Computed values

Calculations on RbPbBr2I (P4/mmm, #123) with PBE+D3(BJ) yield a heat of formation of -1.36 eV per atom. With DFT (PBE), we obtain for CoPtAl2 (P4/mmm, #123) a heat of formation of -0.77 eV per atom. Calculations on ZrSn3S4Se4 (P3m1, #156) with rev-vdW-DF2 yield a heat of formation of -0.67 eV per atom. Calculations on FeNiB2 (Pmn2_1, #31) with DFT (PBE) (remark: doubtful: it includes the strain energy of another functional's geometry) yield a heat of formation of -0.28 eV per atom.